First-principles data

crystal & space group & case & theory & remark & surface energy σ [J/m^2] \\
\hline
CoB & I41/amd & (110) surface, 5.2 Å film & LDA & doubtful: it includes the strain energy of another functional's geometry & 2.86 \\
AuCu5Sn6 & R-3, no. 148 & (11-20) face, 10.8 Å film & r2SCAN & - & 0.81 \\